crystal, symmetry, case, method, result
RuNiAl2, Fm-3m, -, PBE, average DOS within approximately ±0.4 eV of the Fermi level 0.376 states/eV per atom
AlNi, -, "thin film exposing the (11-20) face, roughly 8 Å in thickness, a {110} face of the cubic parent, outermost aluminum substituted with indium", PBEsol, WF 4.1 eV
CoSi2, #139, "point defect Ge_Si, biaxial ε∥ = +1% on (001), doping level 1/16", PBEsol, substitution energy E_sub 0.7 eV
Cd4MgSe5, #160, -, PBE, E_f -0.7 eV atom⁻¹
SnInAg, #38, -, PBE, mean Fermi speed 11.23 10⁵ m/s
MoHfN2, #187, -, PBEsol, lowest zone-centre optic mode frequency (negative when imaginary) 155.6 1/cm
Al5GaN6, -, "thin film exposing the (10-10) face, ~9 Å thick ({11-20} of the parent hexagonal lattice)", HSE06, IP 6.7 eV
ZrPtSi, F-43m, -, PBEsol, cell parameter a 6.068 Å
TiZr2HfO8, #6, "neutral point defect V_O (site 4 of 8), 24-site supercell, all Δμ = 0 relative to the elemental phases", MACE-MPA-0+D3(BJ) (machine-learned potential), formation energy 4.3 eV
(110) MnCo2Ti surface, #225, 8.0 Å thick, LDA, average DOS within approximately ±0.2 eV of the Fermi level 0.712 states/eV per atom; largest on-site spin moment 2.958 μ_B
Ga3In2AsN4, #1, -, PBEsol, "G_VRH 64.11 GPa; E_Hill 165.7 GPa; maximum zone-centre vibrational frequency of the computational cell 591.6 1/cm; E_mix (ref. In2Ga3As5 and In2Ga3N5, both C2) 114.4 meV atom⁻¹; Poisson's ratio νH in the Hill approximation 0.292; empirically predicted hardness HV 9.681 GPa"
Li2Zn3Te4, P-43m, -, SevenNet-0 (machine-learned potential), G_VRH 13.23 GPa; E_Hill 34.92 GPa; elastic stiffness constant C11 45.05 GPa; elastic stiffness constant C12 25.89 GPa; elastic stiffness constant C44 16.42 GPa; maximum zone-centre vibrational frequency of the computational cell 289.1 1/cm